Task: estimate the r2SCAN+rVV10 result for a-(Al₂O₃)₀.₆₅₃(ZrO₂)₀.₃₄₇ (remark: a learned potential made the glass).
Answer: mass density 3.810 g/cm³, E 142 GPa, average coordination number of the cations 5.09, mean nearest-neighbour bond distance 1.900 Å and formation energy per atom -3.31 eV atom⁻¹

Task: estimate the r2SCAN meta-GGA result for a-(SiO₂)₀.₈₀₆(Al₂O₃)₀.₀₇₅(ZnO)₀.₁₁₈ (remark: a learned potential made the glass).
Answer: ε_s 4.97

Task: estimate the r2SCAN meta-GGA result for a-(SnO₂)₀.₅₈(ZnO)₀.₄₂ (remark: a learned potential made the glass).
Answer: ε_s 15.8

Q: What does r2SCAN+rVV10 give for a-(HfO₂)₀.₇(MgO)₀.₃ (remark: a learned potential made the glass)?
A: The mass density is 8.111 g/cm³, the E is 142 GPa, the average coordination number of the cations is 5.98, the mean nearest-neighbour bond distance is 2.083 Å and the formation energy per atom is -3.55 eV atom⁻¹.

Q: What does r2SCAN meta-GGA give for a-As₄₅Te₃₅Se₁₅S₅ (remark: a learned potential made the glass)?
A: The ε_s is 18.0.

Task: estimate the r2SCAN with HSE06's shift result for a-B₀.₆₇Si₀.₃₃O₀.₆₆₆N₀.₆₆₆ (remark: a learned potential made the glass).
Answer: theoretical Tauc gap 4.96 eV and n at 633 nm 1.691

Task: estimate the r2SCAN meta-GGA result for a-Si₄₆C₂₄H₃₀ (at.%, 1.954 g/cc) (remark: a learned potential made the glass).
Answer: ε_s 9.14

Task: estimate the r2SCAN+rVV10 result for a-(ZrO₂)₀.₈₂₄(Al₂O₃)₀.₁₇₆ (remark: a learned potential made the glass).
Answer: mass density 4.936 g/cm³, E 144 GPa, average coordination number of the cations 6.02, mean nearest-neighbour bond distance 2.057 Å and formation energy per atom -3.54 eV atom⁻¹

Q: What does r2SCAN with HSE06's shift give for amorphous Ta58Ge31Al11 oxide (remark: a learned potential made the glass)?
A: The theoretical Tauc gap is 4.82 eV and the n at 633 nm is 1.954.

Q: What does r2SCAN meta-GGA give for a-(In₂O₃)₀.₃₇(ZnO)₀.₃₉₇(WO₃)₀.₁₅₁(SnO₂)₀.₀₈₂ (remark: a learned potential made the glass)?
A: The ε_s is 16.2.

Task: estimate the r2SCAN+rVV10 result for a-La₀.₅₄Hf₀.₂₄Al₀.₂₂O₀.₆₇₉N₀.₆₂₇ (remark: a learned potential made the glass).
Answer: mass density 6.641 g/cm³, E 94.1 GPa, average coordination number of the cations 5.57, mean nearest-neighbour bond distance 2.330 Å and formation energy per atom -2.56 eV atom⁻¹

Q: What does r2SCAN meta-GGA give for a-(ZrO₂)₀.₇₀₅(Ta₂O₅)₀.₁₃₆(HfO₂)₀.₁₅₉ (remark: a learned potential made the glass)?
A: The ε_s is 22.7.